Computed values

Nb2Ti4Ge3C3 (C2/c, No. 15) / r2SCAN meta-GGA / plasma energy 4.28 eV / square root of the mean-square Fermi velocity 4.84 ×10⁵ m/s / ρ·λ 14.2 ×10⁻¹⁶ Ω m² / minimum plasma frequency 3.25 eV / max. plasma freq. 4.72 eV / best-axis ρλ 12.3 ×10⁻¹⁶ Ω m²
Ce3Nd4SmN8 (cerium neodymium samarium nitride) (R-3m, No. 166) / r2SCAN meta-GGA / plasma energy 2.28 eV / square root of the mean-square Fermi velocity 2.95 ×10⁵ m/s / ρ·λ 34.2 ×10⁻¹⁶ Ω m² / minimum plasma frequency 2.09 eV / max. plasma freq. 2.37 eV / best-axis ρλ 32.0 ×10⁻¹⁶ Ω m²
Nb12VSn3 (Pmmm) / r2SCAN meta-GGA / plasma energy 2.62 eV / square root of the mean-square Fermi velocity 2.17 ×10⁵ m/s / ρ·λ 17.4 ×10⁻¹⁶ Ω m² / minimum plasma frequency 2.37 eV / max. plasma freq. 2.75 eV / best-axis ρλ 16.0 ×10⁻¹⁶ Ω m²
RhIrPt (P4/nmm) / r2SCAN meta-GGA / plasma energy 7.87 eV / square root of the mean-square Fermi velocity 5.42 ×10⁵ m/s / ρ·λ 4.64 ×10⁻¹⁶ Ω m² / minimum plasma frequency 6.95 eV / max. plasma freq. 8.29 eV / best-axis ρλ 4.16 ×10⁻¹⁶ Ω m²
La3RhPt2In3 intermetallic (P-62m, No. 189) / r2SCAN meta-GGA / plasma energy 3.47 eV / square root of the mean-square Fermi velocity 3.93 ×10⁵ m/s / ρ·λ 17.6 ×10⁻¹⁶ Ω m² / minimum plasma frequency 3.27 eV / max. plasma freq. 3.83 eV / best-axis ρλ 14.7 ×10⁻¹⁶ Ω m²
W3Ni2Ir2 intermetallic (Cmmm, No. 65) / r2SCAN meta-GGA / plasma energy 5.20 eV / square root of the mean-square Fermi velocity 5.12 ×10⁵ m/s / ρ·λ 10.0 ×10⁻¹⁶ Ω m² / minimum plasma frequency 3.05 eV / max. plasma freq. 6.57 eV / best-axis ρλ 6.40 ×10⁻¹⁶ Ω m²
SrInSi (strontium indium silicide) (C2/m, No. 12) / r2SCAN meta-GGA / plasma energy 4.10 eV / square root of the mean-square Fermi velocity 7.23 ×10⁵ m/s / ρ·λ 22.0 ×10⁻¹⁶ Ω m² / minimum plasma frequency 3.09 eV / max. plasma freq. 5.46 eV / best-axis ρλ 13.0 ×10⁻¹⁶ Ω m²
CaPt (P63/mmc) / r2SCAN meta-GGA / plasma energy 4.46 eV / square root of the mean-square Fermi velocity 7.35 ×10⁵ m/s / ρ·λ 19.5 ×10⁻¹⁶ Ω m² / minimum plasma frequency 2.98 eV / max. plasma freq. 6.47 eV / best-axis ρλ 10.2 ×10⁻¹⁶ Ω m²